| Formula | Symmetry | Method | Remark | Result |
|---|---|---|---|---|
| Pnma YAlO3(110) on R-3c Al2O3(01-12) | - | r2SCAN+rVV10 with HSE06 band edges | - | valence offset (film less substrate) -0.426 eV; conduction offset (film less substrate) -1.27 eV |
| P4/nmm BiOBr(001) on P4mm BaTiO3(100) | - | r2SCAN+rVV10 | - | work of separation 0.491 J/m²; shortest distance across 2.87 Å; interface dipole -0.833 eV |
| Os on CdZnTe2(110) | - | r2SCAN with HSE06 band edges | this method failed a lab check: a barrier's change between two contacts on one III–V crystal; this method failed a lab check: a barrier's change between two nitrides or other such compounds on Si or Ge | electron barrier 0.625 eV; hole barrier 0.852 eV |
| fcc Pd (110)/rhombohedral NaInSe2 (10-14) interface | - | r2SCAN+rVV10 | this method failed a lab check: work of separation | work of separation 1.85 J/m² |
| cubic Nb3Sn (110)/monoclinic HfS3 (001) interface | - | r2SCAN+rVV10 | this method failed a lab check: work of separation | work of separation 2.69 J/m² |
| P63/mmc Ti2AlC(0001) on F-43m AlAs(110), fit 3 | - | r2SCAN+rVV10 | - | shortest distance across 2.53 Å; interface dipole 0.415 eV |
| cubic SrTiO3 (110)/trigonal Si3N4 (10-10) interface | - | r2SCAN+rVV10 | - | work of separation 3.22 J/m²; shortest distance across 1.65 Å; interface dipole -3.27 eV |
| orthorhombic ScSi (010)/rhombohedral CuAlO2 (01-12) interface | - | r2SCAN+rVV10 | this method failed a lab check: work of separation | work of separation 1.15 J/m² |
| rhombohedral BaTiO3 (11-20)/fluorite CaF2 (110) interface, fit 2 | - | r2SCAN+rVV10 | - | work of separation 1.19 J/m²; shortest distance across 2.09 Å; interface dipole 1.73 eV |
| P21/m HfTe3(001) on Pnma NdBO3(011) | - | r2SCAN+rVV10 with HSE06 band edges | this method failed a lab check: a barrier's change between two metals on one substrate; 4f levels left out | electron barrier 5.17 eV; hole barrier 1.26 eV |
| NbSb on amorphous Al2O3 | - | r2SCAN with HSE06 band edges | a learned potential made the glass; doubtful | hole barrier 3.88 eV |
| α2-Ti3Al (0001)/α-SnWO4 (010) interface | - | r2SCAN+rVV10 | - | shortest distance across 1.91 Å; interface dipole 0.640 eV |
| bcc K (100)/M'-GdTaO4 (001) interface | - | r2SCAN+rVV10 | - | shortest distance across 2.71 Å; interface dipole -1.05 eV |
| junction between InAs and In0.8125Ga0.1875As0.25P0.75, coherently strained to (001)-oriented InP | - | HSE06 + SOC | - | electron barrier from the first layer into the second 0.388 eV; hole barrier from the first layer into the second 0.442 eV; calculated first layer's gap 0.319 eV; calculated second layer's gap 1.15 eV |
| Fm-3m Pd(100) on P-4m2 CdZnTe2(001) [zincblende (100)] | - | r2SCAN+rVV10 with HSE06 band edges | this method failed a lab check: a barrier's change between two metals on one substrate | electron barrier 0.696 eV; hole barrier 0.833 eV |
| orthorhombic ScSi (010)/α-Cr2O3 (10-11) interface | - | r2SCAN+rVV10 | - | shortest distance across 1.92 Å; interface dipole -2.04 eV |
| Pm-3m SrMnO3(110) on F-43m BP(110) | - | r2SCAN+rVV10 with HSE06 band edges | - | valence offset (film less substrate) -1.01 eV; conduction offset (film less substrate) -1.01 eV |
| cubic MgPd (100)/tetragonal Ba2OTe (001) Schottky contact, fit 2 | - | r2SCAN+rVV10 with HSE06 band edges | this method failed a lab check: a barrier's change between two metals on one substrate | electron barrier 0.280 eV; hole barrier 2.14 eV |
| Zr2Ni2Si3 | Cmcm | r2SCAN | - | net moment 0.0 μB per atom |
| bcc Ta (110)/cubic ZrO2 (111) interface | - | r2SCAN+rVV10 | this method failed a lab check: work of separation | work of separation 2.30 J/m² |
| trigonal La2O3 (0001)/InSe (0001) (P6_3/mmc) interface | - | r2SCAN+rVV10 | - | work of separation 0.420 J/m²; shortest distance across 3.36 Å; interface dipole 0.0550 eV |
| cubic InSb (111)A grown on antifluorite Li2O (111) | - | r2SCAN+rVV10 with HSE06 band edges | - | valence offset (film less substrate) 2.48 eV |
| Mn3CoSi4 | R3 | r2SCAN | - | largest atomic moment 2.10 μB; magnetisation 0.79 T; size of the spin polarisation at Fermi level 58 %; lead of parallel spins over the best other order 34 meV per magnetic atom |
| SiO2 (001) (P4_32_12)/tetragonal SnO2 (110) interface | - | r2SCAN+rVV10 | - | work of separation 1.72 J/m²; shortest distance across 1.63 Å; interface dipole 1.67 eV |